Calculated properties

formula & system & method & remark & adsorption energy (negative if bound) [eV] \\
\hline
SiMe3Cl adsorbed on α-cristobalite SiO2(101) with 4.9 OCH3 per nm² & coverage 0.61 × 10¹⁴ cm⁻², molecular state & ωB97M-V//r²SCAN+rVV10 & not checked against measurements; distant slab atoms move, so it may depend on the cell's size & -0.45 \\